Relaxed structures from a DFT study of interstitial Ru in Ge4SeS3 (P-1)

They can include metastable forms and reference structures, such as a clean host or a free molecule. Learned potentials proposed many of the starting structures, and made any amorphous part.

A periodic cell (Ge32RuS24Se8, charge -2), relaxed in r2SCAN+rVV10:
65
Lattice="2.3529 -11.3034 -0.0003 -11.5463 -0.0593 -0.0006 -3.515 2.8268 -10.6645" pbc="T T T"
Ge -12.463 -7.55 -9.6
Ge -10.006 -4.687 -9.606
Ge -6.777 -7.405 -9.413
Ge -13.648 -2.168 -9.408
Ge -8.074 -1.815 -9.42
Ge -11.369 1.029 -9.375
Ge -5.7 1.09 -9.351
Ge -4.341 -4.743 -9.304
S -9.13 -7.875 -9.087
S -3.399 -7.809 -9.102
S -4.546 -2.303 -9.13
S -10.421 -2.19 -9.103
S -13.751 0.607 -9.079
S -8.062 0.627 -9.07
S -6.868 -5.056 -9.023
S -1.727 -4.474 -9.035
S -9.846 -5.047 -7.151
Se -0.587 -7.675 -7.106
S -10.903 0.623 -7.02
S -5.11 0.619 -7.03
Se -6.296 -7.823 -6.927
S -4.068 -5.032 -6.879
Se -7.51 -2.166 -6.936
Se -1.788 -1.976 -6.851
Ge -4.957 -1.826 -6.793
Ge -2.766 1.113 -6.758
Ge -9.638 -7.393 -6.75
Ge -3.794 -7.422 -6.701
Ge -7.473 -4.713 -6.742
Ge -1.663 -4.576 -6.663
Ge -10.795 -1.788 -6.73
Ge -8.534 0.964 -6.71
Ge -9.925 -9.672 -4
Ge -4.168 -9.526 -3.971
Ge -7.732 -6.799 -4.021
Ge -1.988 -6.773 -3.962
Ge -11.122 -3.893 -3.965
Ge -5.285 -3.863 -3.954
Se -11.008 -6.469 -3.922
Ge -2.996 -1.119 -3.923
Ge -8.944 -1.133 -3.837
S -7.531 -9.205 -3.749
S -1.816 -9.173 -3.668
Se -5.243 -6.394 -3.745
Se -6.409 -0.734 -3.701
S -8.72 -3.518 -3.607
S -2.904 -3.54 -3.632
Se -12.109 -0.793 -3.57
S 0.054 -3.772 -1.651
S -4.674 -9.122 -1.581
S 1.156 -9.063 -1.635
S -8.226 -6.395 -1.617
S -2.295 -6.425 -1.584
S -5.789 -3.527 -1.581
S -3.473 -0.693 -1.553
Ge -6.998 -9.567 -1.439
Ge 0.891 -6.6 -1.394
S -9.178 -0.601 -1.405
Ge -1.209 -9.567 -1.262
Ge -2.259 -3.993 -1.279
Ge -4.715 -6.711 -1.187
Ge -8.188 -3.941 -1.227
Ge -5.829 -1.104 -1.215
Ge -11.334 -1.224 -0.359
Ru -8.45 -8.336 -0.011

A periodic cell (Ge32RuS24Se8, charge +1, net moment 1 μB), relaxed in DD-RSH-CAM with forces of up to 0.15 eV/Å left:
65
Lattice="2.3529 -11.3034 -0.0003 -11.5463 -0.0593 -0.0006 -3.515 2.8268 -10.6645" pbc="T T T"
Ru -12.425 -2.925 -10.663
Ge -1.178 -7.316 -9.576
Ge -8.166 -1.711 -9.611
Ge -6.842 -7.449 -9.429
Ge -11.525 0.982 -9.421
Ge -5.794 1.084 -9.429
Ge -10.22 -4.763 -9.272
Ge -4.498 -4.649 -9.315
Ge -2.378 -1.703 -9.206
S -9.231 -7.919 -9.128
S -3.528 -7.799 -9.129
S -6.87 -5.016 -9.071
S -12.635 -4.917 -9.114
S -10.584 -2.369 -9.126
S -13.937 0.58 -9.08
S -8.188 0.691 -9.11
S -4.65 -2.184 -9.035
S -10.991 0.565 -7.074
S -5.278 0.696 -7.055
Se -0.615 -7.726 -7.039
S -9.687 -5.135 -6.974
S -3.981 -5.02 -6.99
Se -7.644 -2.158 -7.046
Se -6.379 -7.812 -6.92
Ge -9.61 -7.559 -6.766
Se -1.845 -2.088 -6.815
Ge -3.848 -7.443 -6.734
Ge -7.323 -4.669 -6.715
Ge -1.632 -4.621 -6.701
Ge -10.874 -1.797 -6.711
Ge -5.173 -1.688 -6.657
Ge -8.615 0.941 -6.723
Ge -2.922 1.066 -6.694
Ge -9.982 -9.458 -3.972
Ge -7.523 -6.83 -3.994
Ge -11.016 -3.839 -4.011
Ge -4.234 -9.463 -3.923
Ge -1.742 -6.739 -3.93
Se -10.697 -6.386 -3.871
Ge -5.276 -3.866 -3.917
Ge -8.877 -1.14 -3.92
Ge -3.144 -1.103 -3.869
Se -4.95 -6.396 -3.821
S -7.58 -9.257 -3.738
Se -12.192 -0.662 -3.711
Se -6.38 -0.705 -3.728
S -1.823 -9.137 -3.65
S -8.672 -3.564 -3.586
S -2.932 -3.503 -3.546
S -4.759 -9.136 -1.562
S 1.013 -8.964 -1.554
S 0.011 -3.359 -1.641
S -9.252 -0.742 -1.589
S -7.429 -6.798 -1.549
S -1.543 -6.359 -1.501
S -5.897 -3.513 -1.529
S -3.526 -0.635 -1.532
Ge 0.859 -6.59 -1.427
Ge -7.141 -9.488 -1.344
Ge -1.351 -9.507 -1.286
Ge -5.04 -6.733 -1.293
Ge -11.594 -1.058 -1.269
Ge -2.234 -3.993 -1.23
Ge -8.297 -3.756 -1.247
Ge -5.899 -1.089 -1.23

A periodic cell (Ge32RuS24Se8, charge +1, atomic moments summing to 0.7 μB), relaxed in r2SCAN+rVV10 with forces of up to 0.17 eV/Å left:
65
Lattice="2.3529 -11.3034 -0.0003 -11.5463 -0.0593 -0.0006 -3.515 2.8268 -10.6645" pbc="T T T"
Ge -1.163 -7.332 -9.582
Ge -8.153 -1.72 -9.622
Ge -6.831 -7.46 -9.434
Ge -11.522 0.973 -9.411
Ge -5.781 1.071 -9.421
Ge -10.204 -4.772 -9.259
Ge -4.49 -4.653 -9.307
Ge -2.375 -1.71 -9.207
S -9.226 -7.923 -9.136
S -3.514 -7.808 -9.138
S -6.866 -5.025 -9.068
S -12.625 -4.926 -9.119
S -10.574 -2.372 -9.129
S -13.935 0.577 -9.078
S -8.175 0.679 -9.112
S -4.652 -2.186 -9.037
S -10.989 0.557 -7.06
Se -0.603 -7.733 -7.042
S -9.685 -5.137 -6.958
S -3.975 -5.024 -6.978
Se -7.633 -2.165 -7.047
S -5.275 0.689 -7.037
Se -6.362 -7.82 -6.925
Ge -9.606 -7.567 -6.77
Se -1.832 -2.093 -6.808
Ge -3.835 -7.454 -6.743
Ge -7.319 -4.666 -6.706
Ge -1.624 -4.618 -6.697
Ge -10.869 -1.808 -6.71
Ge -5.165 -1.7 -6.654
Ge -8.607 0.938 -6.724
Ge -2.916 1.066 -6.685
Ge -9.985 -9.455 -3.975
Ge -7.529 -6.821 -3.994
Ge -11.029 -3.836 -4.014
Ge -4.237 -9.468 -3.924
Ge -1.752 -6.722 -3.921
Se -10.706 -6.375 -3.862
Ge -5.288 -3.867 -3.922
Ge -8.888 -1.139 -3.92
Ge -3.149 -1.093 -3.869
S -7.582 -9.255 -3.75
Se -4.954 -6.389 -3.825
S -1.821 -9.127 -3.663
Se -6.394 -0.703 -3.73
Se -12.203 -0.65 -3.714
S -8.684 -3.565 -3.592
S -2.941 -3.498 -3.563
S -4.76 -9.132 -1.562
S 1.007 -8.962 -1.551
S -0.007 -3.344 -1.636
S -9.263 -0.737 -1.59
S -7.427 -6.793 -1.549
S -1.567 -6.344 -1.493
S -5.895 -3.506 -1.529
S -3.533 -0.641 -1.529
Ge 0.857 -6.582 -1.421
Ge -7.148 -9.48 -1.348
Ge -1.361 -9.512 -1.296
Ge -5.023 -6.722 -1.301
Ge -11.608 -1.041 -1.269
Ge -2.256 -3.974 -1.239
Ge -8.312 -3.747 -1.238
Ge -5.91 -1.083 -1.233
Ru -8.92 -5.74 -0.009

A periodic cell (Ge32RuS24Se8, charge -1, atomic moments summing to 0.7 μB), relaxed in r2SCAN+rVV10 with forces of up to 0.14 eV/Å left:
65
Lattice="2.3529 -11.3034 -0.0003 -11.5463 -0.0593 -0.0006 -3.515 2.8268 -10.6645" pbc="T T T"
Ru -10.063 -0.195 -10.649
Ge -7.127 -7.322 -10.191
Ge -1.125 -7.402 -9.457
Ge -5.775 1.068 -9.461
Ge -10.292 -4.629 -9.422
Ge -4.613 -4.558 -9.373
Ge -13.759 -1.824 -9.432
Ge -7.841 -1.925 -9.262
S -9.33 -7.951 -9.235
Ge -11.533 1.011 -9.207
S -3.489 -7.82 -9.119
S -12.692 -5.029 -9.095
S -4.573 -2.125 -9.069
S -8.162 0.518 -9.058
S -13.849 0.587 -9.06
S -6.954 -4.771 -9.045
S -10.252 -2.181 -9.046
Se -6.4 -7.787 -7.121
S -9.742 -5.055 -7.062
Se -0.579 -7.752 -6.961
S -4.014 -4.995 -7.02
S -5.175 0.662 -7.038
Se -1.693 -2.127 -6.946
S -10.979 0.647 -6.909
Ge -9.582 -7.444 -6.804
Se -7.432 -2.14 -6.761
Ge -3.952 -7.423 -6.744
Ge -7.328 -4.715 -6.722
Ge -1.632 -4.669 -6.72
Ge -10.759 -1.756 -6.65
Ge -4.929 -1.721 -6.681
Ge -2.836 1.046 -6.667
Ge -8.6 1.098 -6.682
Ge -7.696 -6.761 -3.991
Ge -5.229 -3.915 -3.972
Ge -4.178 -9.595 -3.882
Ge -9.961 -9.517 -3.943
Ge -1.998 -6.701 -3.887
Ge -11.018 -3.856 -3.937
Ge -8.839 -1.12 -3.938
Ge -3.133 -1.086 -3.929
Se -5.167 -6.505 -3.806
S -2.818 -3.482 -3.777
Se -10.992 -6.398 -3.732
Se -12.18 -0.73 -3.722
S -7.589 -9.153 -3.638
S -1.829 -9.135 -3.629
S -8.608 -3.51 -3.583
Se -6.354 -0.815 -3.564
S 1.113 -9.132 -1.576
S -8.115 -6.314 -1.582
S -5.149 -3.988 -1.589
S 0.071 -3.481 -1.624
S -9.325 -0.658 -1.588
S -4.711 -9.15 -1.55
S -2.382 -6.226 -1.541
S -3.544 -0.701 -1.54
Ge -2.553 -3.791 -1.362
Ge -7.092 -9.567 -1.284
Ge -1.256 -9.607 -1.301
Ge -4.812 -6.422 -1.251
Ge -8.349 -3.921 -1.253
Ge -11.654 -1.182 -1.254
Ge -10.482 -6.763 -1.246
Ge -6.054 -0.97 -1.055
